Task: estimate the revTPSS result for Nb₃Au in Pm-3n (remark: doubtful: it includes the strain energy of another functional's geometry).
Answer: enthalpy of formation -0.1 eV atom⁻¹

Task: estimate the DFT-PBEsol result for a Se(Te)⁰ center (site 2 of 3) in Hg₆SeTe₅ in P2 (24-atom cell, from the pure elements).
Answer: formation energy E_f -0.1 eV

Task: estimate the DFT-PBEsol result for RhCo4 in I4/mmm.
Answer: average volume per atom 11 A^3/atom

Q: What does BEEF-vdW give for a v(Zr)⁰ center in Zr₄NiCu in P4/mcc (24-atom cell, from the pure elements) (remark: doubtful: it includes the strain energy of another functional's geometry)?
A: The formation energy E_f is 2.3 eV.

Q: What does PBEsol+D3(BJ) give for the MgZnO₂(100) surface in P-4m2 (8.1 Å film)?
A: The CBM depth below vacuum is 3.7 eV.

Task: estimate the MACE-MPA-0 (machine-learned potential) result for a S(Se) center in chalcopyrite AgAlSe₂ in I-42d (1 in 16).
Answer: substitution energy -0.2 eV

Q: What does DFT-r2SCAN give for Hf3Ti7Ga3Sb3 in P-62m?
A: The a is 7.963 Å and the lattice constant c is 5.347 Å.

Task: estimate the DFT-r2SCAN result for the In₃BAs₂Sb₂(010) surface in Cm (8.4 Å film).
Answer: CBM depth below vacuum 4.0 eV

Q: What does DFT-HSE06 give for the SrY₄Se₅(110) surface in C2/m (7.7 Å film)?
A: The work function φ is 3.3 eV.

Q: What does DFT-PBEsol give for a Sb(Te) center in Sn₃Te₂S₂ in P-1 (1 in 10)?
A: The DOS within ~0.4 eV of E_F is 0.359 states/eV per atom.

Task: estimate the DFT-HSE06 result for the In₄AlN₂As₃(11-20) surface in R3m (5.9 Å film).
Answer: calculated smallest valence-to-conduction band gap at the same k-point 1.318 eV

Q: What does DFT-HSE06 give for the AgTlO₂(11-20) surface in R-3m (6.9 Å film)?
A: The calculated smallest valence-to-conduction band gap at the same k-point is 1.077 eV.

Task: estimate the TM result for Cu2SnSiF12 in P-1.
Answer: highest spin moment of any atom 0.805 μB

Q: What does DFT-HSE06 give for the FeCo₅Ni₁₂(010) surface in Cmmm (10.5 Å film)?
A: The calculated bandgap is 0.0 eV.

Q: What does SCAN+rVV10 give for the CaRhBi₂(101) surface in P4/nmm (8.2 Å film)?
A: The work function φ is 4.2 eV.

Task: estimate the DFT (LDA) result for Hf₂TiSnS₈ in P3m1.
Answer: calculated largest energy gap near the Fermi level 0.407 eV and calculated energy gap between occupied and unoccupied states 0.407 eV